First-principles data

When chalcopyrite zinc silicon diarsenide in I-42d, No. 122 (temperature: 150) is calculated with Boltzmann equation in r2SCAN, the mean lattice thermal conductivity at 150 K by the Boltzmann equation in r2SCAN is 51.27 W/(m K), the lattice thermal conductivity in its worst direction at 150 K by the Boltzmann equation in r2SCAN is 49.67 W/(m K), the ratio of the best direction's lattice thermal conductivity to the worst's at 150 K by the Boltzmann equation in r2SCAN is 1.05 and the mean width of the phonons, as a share of their frequency, at 150 K by the Boltzmann equation in r2SCAN is 0.19 %.